First-principles data

According to LDA, Zn/Zr co-substituted wurtzite AlN with cation-site fractions of 16.7% Zn and 16.7% Zr ((0001)-oriented film at -2% biaxial strain, single Al32Zn8Zr8N48 special quasirandom structure) (remark: not checked against measurements) has a clamped static relative permittivity perpendicular to the c axis of 10.42 and a static relative permittivity ε_r along c at constant strain of 13.58.

According to LDA, wurtzite-type AlN with boron substituted on 8.33% of the cation sites ((0001)-oriented film at +2% biaxial strain, single Al44B4N48 special quasirandom structure) (remark: not checked against measurements) has a clamped static relative permittivity perpendicular to the c axis of 8.82 and a static relative permittivity ε_r along c at constant strain of 10.31.

At the LDA level, wurtzite Al0.75Sc0.25N doped with O (6.25% of anion sites), charge-compensated by cation vacancies (2.08% of cation sites) ((0001)-oriented film at -3% biaxial strain, single Al35Sc12N45O3 special quasirandom structure) (remark: not checked against measurements) shows a clamped static relative permittivity perpendicular to the c axis of 8.96 and a static relative permittivity ε_r along c at constant strain of 10.99.

According to r2SCAN+rVV10, wurtzite Al0.75Sc0.25N with Zr on 6.25% of the cation sites and compensating vacancies on 2.08% of the cation sites ((0001) film at +1% biaxial strain, one quasi-random Al32Sc12Zr3N48 cell) (remark: not checked against measurements) has a clamped static relative permittivity perpendicular to the c axis of 9.79 and a static relative permittivity ε_r along c at constant strain of 15.76.